At the rev-vdW-DF2 level, a film with its surfaces parallel to the (0001) planes of Sc2Ni6Si (roughly 11 angstroms thick, using the ordered phase's crystallographic axes) shows an electronic density of states near the Fermi level (within about 0.2 eV) of 0.452 states/eV per atom.
At the PBEsol level, In4GaAl2As7 [No. 8] shows a computed largest eigenvalue gap in the neighborhood of the Fermi level of 0.264 eV and a computed E_LUMO − E_HOMO of 0.264 eV.
At the r2SCAN level, a neutral Ti-on-W antisite (Ti(W)) in WTiO4 [No. 4] (24-atom simulation cell) shows a mean radial shift ⟨Δr⟩ of the defect's first neighbours (negative if inward) of -0.001 angstrom and a maximum change in position of a host atom of 0.116 angstrom.
According to rigid-ion Morse (force field), the CaGeO3 (001) surface [No. 15] (5.4 Å thick film) has a surface energy σ of 1.23 J/m².
According to optB88-vdW, the Sr2AgZn (010) surface [No. 38] (9.1 Å thick film) has a computed bandgap of 0.00 eV.
According to r2SCAN, the Ru3B (110) surface [No. 63] (10.6 Å thick film) has a surface energy σ of 3.52 J/m².
At the r2SCAN level, Sn-site Na (Na(Sn)) in cubic Nb3Sn (doped with 25% sodium) shows an electronic density of states near the Fermi level (within about 0.4 eV) of 1.125 states/eV per atom.
According to PBEsol, Pb substituting for Ti (site 1 of 2) in Ti6NbMoC4 [R3m] (1 in 12) has an electronic density of states near the Fermi level (within about 0.4 eV) of 0.703 states/eV per atom.
According to HISS+SOC, the Ti2Pt2Pd (100) surface [No. 127] (10.9 Å thick film) (remark: doubtful: it includes the strain energy of another functional's geometry) has a surface energy σ of 2.56 J/m².
At the MS-B86bl level, a neutral W-site vacancy (V(W)) in Zr2WSi2 [No. 127] (30-atom cell, chemical potentials of the pure elements) (remark: doubtful: it includes the strain energy of another functional's geometry) shows a defect formation enthalpy ΔH_f of 2.09 eV.
According to PBEsol, CaNbPd6 [No. 123] (remark: doubtful) has an electronic density of states near the Fermi level (within about 0.4 eV) of 0.501 states/eV per atom.
According to r2SCAN, the (001) surface of Ti3Cr2N5 [Immm] (21.9 Å film) has a computed bandgap of 0.00 eV.
At the PBEsol level, Ti2PtCuAl2 [No. 187] shows an elastic stiffness constant C33 of 200.0 GPa, an elastic stiffness constant C44 of 45.08 GPa, a Poisson's ratio ν_H in the Hill approximation of 0.324, a v_L (polycrystal) of 5.507 km s⁻¹, a shear sound speed (polycrystalline) of 2.811 km s⁻¹ and a Debye temperature from elastic constants of 382.8 K.
According to HSE06, Ba2SrAu6 [No. 162] (remark: doubtful: the average over energy may be far from the value at the Fermi level itself, and can even change the other way) has an electronic density of states near the Fermi level (within about 0.4 eV) of 0.284 states/eV per atom.
According to TPSSh, P-site As (As(P)) (site 5 of 5) in In4Al2P5Sb [No. 1] (sublattice concentration 1/10) has a computed largest eigenvalue gap in the neighborhood of the Fermi level of 1.177 eV and a computed E_LUMO − E_HOMO of 1.177 eV.
At the r2SCAN+SOC level, Pd5Sn2 [No. 15] shows an electronic density of states near the Fermi level (within about 0.4 eV) of 0.359 states/eV per atom.